Calculated properties

At the PET-OMAD-S (machine-learned potential) level, orthorhombic Zr3NiO (Cmcm) shows a lowest Γ-point phonon frequency excluding acoustic modes (imaginary reported as negative) of 87.15 1/cm.
According to SCAN, rhombohedral LiAgPb2Br6 (R3) (remark: doubtful) has a directional harmonic mean hole mass ⟨1/mh*⟩⁻¹ of 2.760 m0.
According to PET-MAD-S 1.6 (machine-learned potential), tetragonal HgGa2SnAs4 (I-42m) has a lowest Γ-point phonon frequency excluding acoustic modes (imaginary reported as negative) of 48.48 1/cm, an orientation-averaged phonon thermal conductivity at room temperature of 5.911 W m-1 K-1, a lattice thermal conductivity κ⊥ (normal to c) at room temperature of 6.339 W m-1 K-1, a c-axis component of the lattice thermal conductivity tensor at room temperature of 5.056 W m-1 K-1 and a mean κ_lat of the monoisotopic crystal at room temperature of 5.971 W m-1 K-1.
According to DFT-r2SCAN, orthorhombic Ga2O3 (Pnma) (remark: without LO-TO splitting) has an ω_max(Γ) of 802 1/cm. When Ga2O3 (β, C2/m) is measured, the highest zone-centre phonon is 766.7 cm⁻¹ (298 K, Ag(10), highest Raman-active mode).
According to optB88-vdW, tetragonal CsInS2 (I4/mcm) has a directional harmonic mean hole mass ⟨1/mh*⟩⁻¹ of 0.736 m0.
According to r2SCAN+D3(BJ)-ATM, hexagonal RbSrCO3F (P-6m2) (ε_biax = +2% in the (10-10) plane, all other strains zero) has a strain energy Es of 4.708 meV per atom and a ⟨σ∥⟩ (tension positive) of 2.164 GPa.
At the DFT (LDA) level, tetragonal SrCaHgGe (I-4m2) shows an ω_max(Γ) of the simulation cell of 183.8 1/cm.
At the Stillinger-Weber (force field) level, rhombohedral Hg3Zn2Se5 (R3m) shows a polycrystalline shear modulus in the Voigt-Reuss-Hill approximation of 21.92 GPa, a VRH Young's modulus of 58.38 GPa, an elastic constant C11 of 96.21 GPa, an elastic constant C12 of 45.38 GPa, an elastic constant C13 of 38.26 GPa and an elastic constant C33 of 85.36 GPa.
At the DFT-PBEsol level, tetragonal Fr2NbSeCl5 (I4mm) shows a formation enthalpy of -1.58 eV/atom.
According to AFQMC, wurtzite ZnTe (P63mc) has a cohesive energy of the solid of 2.477 eV/atom. Experimentally, ZnTe (F-43m) has a cohesive energy of 2.25 eV per atom (298 K).
According to PBEsol+DMFT, tetragonal Cu2AgVTe4 (P-42m) has a max. long-lived d moment (PM state) of 0.067 Bohr magnetons and a largest unscreened (instantaneous) d-shell local moment of 1.880 Bohr magnetons.
At the BLYP level, SrHgF4 (P4/mmm) (remark: doubtful: the cell is unstable against strain in DFT) shows a K0 of 87 GPa.
According to PET-OMat-S (machine-learned potential), trigonal GeSn2Te3 (P-3m1) has a cell volume per atom of 30.8 Å3/atom.
According to DFT-r2SCAN, hexagonal Mo2BSi (P6_3/mmc) has a density of states within about 0.2 eV of the Fermi energy of 0.434 states/eV per atom.
At the SOGGA level, rhombohedral MgLa2ZrO6 (R-3) (constrained to the MgLa2TiO6 lattice) (remark: without LO-TO splitting) shows an ω_max(Γ) of 783 1/cm.
According to DFT-HSE06, cubic Ni2Al (Fd-3m) has a density of states within about 0.2 eV of the Fermi energy of 0.589 states/eV per atom.